DFT results

formula, symmetry, system, method, remark, result, experiment
AuVS2, "R-3m, No. 166", -, r2SCAN meta-GGA, -, density ρ 6.84 g/cm³; decomposition energy ΔE_d (compound minus competing phases) 19 meV/atom; cohesive energy 4.32 eV per atom; D(E_F) 0.15 per eV per atom, -
ReSi, "Pm-3m, No. 221", -, r2SCAN meta-GGA, -, enthalpy of formation -0.14 eV per atom, ReSi (P213): formation enthalpy = -42.6 kJ/mol (298 K)
HoPt4Au2Hg, I4/mmm, -, vdW-DF3-opt2, -, enthalpy of formation -0.47 eV per atom, -
Ti2V3C3N2, "I4/mmm, No. 139", -, r2SCAN meta-GGA, -, volume per atom 9.2 Å³/atom, -
Sm2SnS5, "Pbam, No. 55", ISPIN = 1, r2SCAN meta-GGA, 4f levels left out, calculated energy band gap 0.28 eV, -
NaTiH5, "P4/n, No. 85", -, DFT (PBE), -, density ρ 2.23 g/cm³; decomposition energy ΔE_d (compound minus competing phases) 42 meV/atom; cohesive energy 2.76 eV per atom, -
Zr5Sn2Si, "I4/mcm, No. 140", -, r2SCAN meta-GGA, -, enthalpy of formation -0.73 eV per atom, -
Tl2Cu2HfSe4, "P4_2/mcm, No. 132", -, HSE06 hybrid DFT, -, calculated energy band gap 1.59 eV, -
Fe2B2O5, P-1, -, r²SCAN+rVV10, -, density ρ 3.99 g/cm³; decomposition energy ΔE_d (compound minus competing phases) 79 meV/atom; cohesive energy 6.10 eV per atom, -
TmMgCu4, F-43m, -, r2SCAN meta-GGA, -, enthalpy of formation -0.25 eV per atom, -
EuGdAgS3, C2/m, -, r²SCAN+rVV10, -, enthalpy of formation -1.83 eV per atom, -
MnPtO3, R-3, -, r2SCAN meta-GGA, -, total magnetic moment per atom 0.00 μ_B/atom, -
alpha-WB, "I4_1/amd, No. 141", -, DFT (PBE), -, enthalpy of formation -0.37 eV per atom, "formation enthalpy = -66.1 kJ/mol (tetragonal, 298 K)"
BiGaO3, R3c, -, HSE06 hybrid DFT, -, calculated energy band gap 4.25 eV, -
β-GaAlO3, -, -, r2SCAN meta-GGA, -, density ρ 4.89 g/cm³; decomposition energy ΔE_d (compound minus competing phases) 2 meV/atom; cohesive energy 5.69 eV per atom, -
β-Cu2HgI4, I-42m, -, a fit to the RPA's screening (on r²SCAN's bands), -, screening parameter 1.17 Å⁻¹, -